First-principles data

According to r²SCAN, hexagonal MgO in P6₃mc, #186 (temp. 600 K) has a lattice thermal conductivity along the a axis within a single 100 nm grain of 32 W m-1 K-1, a lattice contribution to the thermal conductivity along b within one grain of size 100 nm of 32 W m-1 K-1 and a κL along c in a single 100 nm grain of 26 W m-1 K-1.
According to r²SCAN+rVV10, rhombohedral TlLuSe₂ in R3̄m, #166 (temp. 600 K) has a lattice thermal conductivity along the a axis within a single 100 nm grain of 0.70 W m-1 K-1, a lattice contribution to the thermal conductivity along b within one grain of size 100 nm of 0.70 W m-1 K-1 and a κL along c in a single 100 nm grain of 0.47 W m-1 K-1.
According to r²SCAN+U+rVV10, orthorhombic TlFeBr₃ in Pnma, #62 (temp. 300 K) has a lattice thermal conductivity along the a axis within a single 100 nm grain of 0.36 W m-1 K-1, a lattice contribution to the thermal conductivity along b within one grain of size 100 nm of 0.75 W m-1 K-1 and a κL along c in a single 100 nm grain of 0.33 W m-1 K-1.
According to r²SCAN, monoclinic Pr₃Si₂O₇Cl₃ in P2₁, #4 (temp. 300 K) has a lattice thermal conductivity along the a axis within a single 100 nm grain of 1.3 W m-1 K-1, a lattice contribution to the thermal conductivity along b within one grain of size 100 nm of 0.99 W m-1 K-1 and a κL along c in a single 100 nm grain of 1.2 W m-1 K-1.
According to r²SCAN, rhombohedral RbYbO₂ in R3̄m, #166 (temp. 300 K) has a lattice thermal conductivity along the a axis within a single 100 nm grain of 8.6 W m-1 K-1, a lattice contribution to the thermal conductivity along b within one grain of size 100 nm of 8.6 W m-1 K-1 and a κL along c in a single 100 nm grain of 3.7 W m-1 K-1.
At the r²SCAN level, LuCuO2 in R-3m (at 600 K) shows a lattice thermal conductivity along the a axis within a single 100 nm grain of 5.0 W m-1 K-1, a lattice contribution to the thermal conductivity along b within one grain of size 100 nm of 5.0 W m-1 K-1 and a κL along c in a single 100 nm grain of 5.3 W m-1 K-1.
At the r²SCAN level, monoclinic Sc₂S₃ in C2/m, #12 (temp. 600 K) shows a lattice thermal conductivity along the a axis within a single 100 nm grain of 2.3 W m-1 K-1, a lattice contribution to the thermal conductivity along b within one grain of size 100 nm of 2.2 W m-1 K-1 and a κL along c in a single 100 nm grain of 1.9 W m-1 K-1.
According to r²SCAN, Be2SnSiAs4 in I-4 (at 600 K) has a lattice thermal conductivity along the a axis within a single 100 nm grain of 7.2 W m-1 K-1, a lattice contribution to the thermal conductivity along b within one grain of size 100 nm of 7.2 W m-1 K-1 and a κL along c in a single 100 nm grain of 5.7 W m-1 K-1.
According to r²SCAN+rVV10, trigonal CaI₂ in P3̄m1, #164 (temp. 300 K) has a lattice thermal conductivity along the a axis within a single 100 nm grain of 2.4 W m-1 K-1, a lattice contribution to the thermal conductivity along b within one grain of size 100 nm of 2.4 W m-1 K-1 and a κL along c in a single 100 nm grain of 0.52 W m-1 K-1.
At the r²SCAN level, orthorhombic CuZnSnO₄ in Imma, #74 (temp. 300 K) shows a lattice thermal conductivity along the a axis within a single 100 nm grain of 8.5 W m-1 K-1, a lattice contribution to the thermal conductivity along b within one grain of size 100 nm of 12 W m-1 K-1 and a κL along c in a single 100 nm grain of 6.2 W m-1 K-1.
According to r²SCAN, monoclinic SrAlSiN₃ in P2₁, #4 (temp. 600 K) has a lattice thermal conductivity along the a axis within a single 100 nm grain of 5.2 W m-1 K-1, a lattice contribution to the thermal conductivity along b within one grain of size 100 nm of 5.2 W m-1 K-1 and a κL along c in a single 100 nm grain of 5.0 W m-1 K-1.
At the r²SCAN level, orthorhombic CaAl₂S₄ in Pnma, #62 (temp. 600 K) shows a lattice thermal conductivity along the a axis within a single 100 nm grain of 1.4 W m-1 K-1, a lattice contribution to the thermal conductivity along b within one grain of size 100 nm of 1.8 W m-1 K-1 and a κL along c in a single 100 nm grain of 2.0 W m-1 K-1.